## HgGa$_{4}$As$_{4}$Se (Imm2, No. 44), temperature: 300
r2SCAN+rVV10 results
lattice thermal conductivity in its best direction at 300 K by the Boltzmann equation in r2SCAN: 6.68 W/(m K)
mean lattice thermal conductivity with one isotope of each element at 300 K by the Boltzmann equation in r2SCAN: 4.66 W/(m K)
share of the heat-carrying phonons' scattering that is by four-phonon collisions at 300 K by the Boltzmann equation in r2SCAN: 17.8 %
free path beyond which half of the heat is carried at 300 K by the Boltzmann equation in r2SCAN: 30.1 nm
lattice thermal conductivity along a at 300 K by the Boltzmann equation in r2SCAN: 6.68 W/(m K)
lattice thermal conductivity along b at 300 K by the Boltzmann equation in r2SCAN: 2.60 W/(m K)

## zinc aluminum telluride (ZnAl$_{2}$Te$_{4}$) (I$\bar{4}$, No. 82), temperature: 300
Boltzmann equation in PET-MAD, on a structure that the potential relaxed and DFT didn't results
share of the lattice thermal conductivity that is tunnelling between modes at 300 K by the Boltzmann equation in a learned potential: 1.00 %
share of the heat-carrying phonons' scattering that is by four-phonon collisions at 300 K by the Boltzmann equation in a learned potential: 8.0 %
free path beyond which half of the heat is carried at 300 K by the Boltzmann equation in a learned potential: 110.2 nm
lattice thermal conductivity along a at 300 K by the Boltzmann equation in a learned potential: 6.43 W/(m K)
lattice thermal conductivity along b at 300 K by the Boltzmann equation in a learned potential: 6.43 W/(m K)
lattice thermal conductivity along c at 300 K by the Boltzmann equation in a learned potential: 7.10 W/(m K)

## KScGe2O6 (C2/c)
DFT-r2SCAN results
lattice thermal conductivity along a at 300 K by the Boltzmann equation in r2SCAN: 5.26 W/(m K)
lattice thermal conductivity along b at 300 K by the Boltzmann equation in r2SCAN: 5.08 W/(m K)
lattice thermal conductivity along c at 300 K by the Boltzmann equation in r2SCAN: 6.15 W/(m K)
free path beyond which half of the heat is carried at 300 K by the Boltzmann equation in r2SCAN: 35.0 nm
mean lattice thermal conductivity with one isotope of each element at 300 K by the Boltzmann equation in r2SCAN: 5.53 W/(m K)
share of the heat-carrying phonons' scattering that is by four-phonon collisions at 300 K by the Boltzmann equation in r2SCAN: 5.5 %

## CsBiO$_{2}$ (C2/c, No. 15)
DFT-r2SCAN results
shear modulus: 12 GPa
Young's modulus: 31 GPa

## magnesium thiogallate (MgGa$_{2}$S$_{4}$) (C2/c, No. 15)
DFT-r2SCAN results
bulk modulus: 46 GPa

## RaCaCu$_{2}$O$_{4}$ (P4/mmm, No. 123)
r2SCAN+U results
density: 6.89 g/cm³
energy above competing phases: 51 meV/atom

## AgSn$_{2}$As$_{3}$ (Cc, No. 9)
r2SCAN+rVV10 results
density: 5.77 g/cm³
energy above competing phases: 39 meV/atom
cohesive energy: 3.24 eV/atom
states at Fermi level: 0.02 per eV per atom

## Mg$_{2}$ZnO$_{3}$ (P$\bar{3}$m1, No. 164)
vdW-DF3-opt2 results
theoretical band gap: 3.11 eV

## MnP-type RhSb
DFT-r2SCAN results
shear modulus: 64 GPa
Young's modulus: 167 GPa

## GeSi$_{7}$ (P$\bar{4}$3m, No. 215), gap: HSE06, wavelength: 589, thickness: 500
an independent-particle absorption spectrum (r2SCAN, shifted to HSE06's gap) results
theoretical height of the onset of absorption above the band gap: 1.92 eV
refractive index at 589 nm: 3.79
birefringence at 589 nm: 0.000

## Zn$_{3}$TeS$_{2}$ (Cc, No. 9)
DFT-r2SCAN results
net magnetic moment: 0.00 μB per atom

## ErMn$_{2}$Si$_{2}$ (001) surface (I4/mmm, No. 139)
DFT-r2SCAN results
surface energy: 1.99 J/m²

## TiW2Re (Immm), (001) surface
DFT-r2SCAN results
surface energy: 3.25 J/m²

## BOYS (Sr$_{3}$Y(BO$_{3}$)$_{3}$) (R$\bar{3}$, No. 148)
r2SCAN with the gap of HSE06, with independent particles results
film's extinction coefficient k at 365 nm: 0.00
film's refractive index n at 365 nm: 1.75

## ilmenite NaBiO3 (R-3), donors: 10, acceptors: 10, bias: 0.3
Kwant, on bands from r2SCAN with spin-orbit coupling results
remark: for an indirect gap, without phonons
tunnelling current at a reverse bias of 0.3 V: -0.7 log₁₀ of A/cm²

## RbNbS$_{3}$ (Cmc2$_{1}$, No. 36)
DFT-r2SCAN results
volume: 29.3 Å³ per atom